| crystal | symmetry | system | method | remark | photon energy of vertical emission on electron capture at charge -3, if radiative [eV] | E_opt (vertical), electron photoionization to the conduction band from charge -4 [eV] | vertical optical emission energy, defect to valence band, charge -4 before capture [eV] | E_opt (vertical), hole photoionization to the valence band from charge -3 [eV] |
|---|---|---|---|---|---|---|---|---|
| o-HfO₂ | Pca2₁ | Hf vacancy defect, net spin 1 μB at charge -3 and 0 μB at charge -4, in a metastable form at charge -4 | r²SCAN | one charge is never the lowest (negative U); such energies were too low in their lab check | 2.25 | 4.60 | 0.34 | 2.69 |